Computed values

Calculations on orthorhombic Cd2Se3Zn in Imm2, no. 44 with r2SCAN+rVV10 yield an enthalpy of formation of -0.75 eV atom⁻¹. Calculations on Li4Ta3NbO12 in R3 with r²SCAN yield an aa component of the lattice thermal conductivity tensor at 300 K (BTE with r2SCAN force constants) of 4.28 W/(m K), a BTE-calculated b-direction phonon thermal conductivity κph at 300 K in r2SCAN of 4.28 W/(m K), a lattice thermal conductivity along the c axis at 300 K (BTE, r2SCAN) of 5.19 W/(m K), a thermal-conductivity-weighted median phonon mean free path at 300 K from r2SCAN BTE calculations of 23.6 nm, a direction-averaged phonon thermal conductivity of the isotopically pure crystal at 300 K from the Boltzmann transport equation with r2SCAN of 4.60 W/(m K) and a τ_4ph⁻¹/τ_tot⁻¹ for heat-carrying modes (r2SCAN-BTE, T = 300 K) of 6.2 %.